1. In2GaAs3 (1 0 0) [Imm2], 8.4 Å film: DFT (PBEsol) conduction band minimum below the vacuum level 4.0 eV
2. Pb2SnS2Te (11-20) [P3m1], 4.3 Å film: DFT (PBEsol) conduction band minimum below the vacuum level 3.2 eV
3. ordered GaTe0.5Se0.5 [P3m1], two-dimensional crystal, 4 layers: HSE06@PBE conduction band minimum below the vacuum level 3.8 eV
4. HfO2 [Pca21], (100) surface, 7.8 Å film: DFT (PBE) conduction band minimum below the vacuum level 3.0 eV; vs observed: HfO2 (phase not stated): electron affinity = 2.7 eV